Calculated properties

- scheelite-type NaO<sub>4</sub>I (001) surface, 14.7 Å thick film: DFT-PBEsol electron affinity (EA) 6.23 eV
- BiSb<sub>3</sub>Se<sub>2</sub>Te<sub>4</sub> (Cm, monoclinic), isolated sheet, layer count 1: PBE0@PBE electron affinity (EA) 3.87 eV
- wurtzite InN (P63mc), (11-20) surface, 7.1 Å film: DFT-PBE electron affinity (EA) 4.83 eV; vs measured: InN (P63mc): electron affinity = 5.8 eV (approximate value)
- LaBiO<sub>2</sub>I<sub>2</sub> (P4mm, tetragonal), isolated sheet, layer count 1: PBE+D4 (remark: doubtful) electron affinity (EA) 4.70 eV